Simulation summary

PBEsol on r2SCAN geometries run on pentatitanium trisilicide in P63/mcm, No. 193, dissolved Mg, element-rich limits at μi = μi(pure element) or where a vacancy formation energy reaches zero, other compounds neglected (remark: the same calculation in r2SCAN missed its lab check; this route is in doubt) finished: Ti-rich equilibrium activation enthalpy of diffusion via V_Ti, with its most stable site as the zero of energy = 5.65 eV, equilibrium activation energy for diffusion by the Ti vacancy mechanism, relative to its most stable site (Si-rich limit) = 4.31 eV